First-principles data

Within r²SCAN+rVV10, a bilayer of PtSSe (Se-Pt-S from the bottom) on SnS2 with its upper layer shifted 5/12 of the cell's long diagonal from AbC CaB stacking (sites lettered from the bottom, anions in capitals, strained to a common lattice, AbC AbC is at 1/3) (remark: not checked against measurements) is found to have an energy relative to AbC AbC stacking of 8.59 meV per unit cell, an interlayer spacing between the facing atomic planes of 3.168 Å and an electrostatic potential step (vacuum above minus below) of -795.6 mV.
a SnSSe (Se-Sn-S from the bottom) on PtSe2 bilayer midway between AbC AbC and AbC BcA stacking (stacking order: bottom → top, anions: uppercase, in-plane lattices: strained to match) was studied in optB86b-vdW (remark: not checked against measurements; sensitive to the choice of valence shells), where its energy relative to AbC AbC stacking equals 21.84 meV per unit cell and its interlayer spacing between the facing atomic planes equals 3.035 Å.